Simulation summary

Formula  Space group  Theory  Remark  Enthalpy of formation [eV atom⁻¹]
Pt3Au2  R-3m  LDA  doubtful: it includes the strain energy of another functional's geometry  0.1